Calculations on UV2O6 in P-31m with r²SCANh yield a cell volume per atom of 11.4 Å³/atom.

Calculations on UPt2Ga in Pnma with r2SCAN yield a cell volume per atom of 18.7 Å³/atom.